Computed values

According to DFT-r2SCAN, Zr2IrAl3 (space group R-3m) has an interband ε2 (3 eV) of 9.7 and an interband ε2 (5 eV) of 10.
According to DFT-r2SCAN, the Ta-W compound Ta₉W (space group P2₁/m, no. 11) has a states at Fermi level with spin-orbit coupling of 1.12 per eV per atom and a cohesive energy with spin-orbit coupling of 7.54 eV/atom.